Calculated properties

We ran PBE0-D3(BJ) on the gas-phase reaction SiH3Cl → SiH2Cl + H and found that its interatomic distance from silicon to the hydrogen atom of the leaving ligand in the reactant is 1.480 Å, its Σ(Wiberg-Mayer bond orders) to the leaving ligand is 0.94, its relaxed force constant of the cleaved bond, before cleavage is 290 N/m, its sum of Bader atomic charges over the leaving ligand in the reactant is -0.66 e and its non-ZPE-corrected dissociation energy to fragments in their unrelaxed geometries is 382 kJ mol⁻¹.